First-principles data

When a 2D sheet of MoTe2 (+1% uniaxial strain in its plane, at right angles to a shortest lattice vector) is calculated with LDA (remark: doubtful), the mean density of states in a window of roughly ±0.2 eV centred on EF is 0.233 states/eV per atom.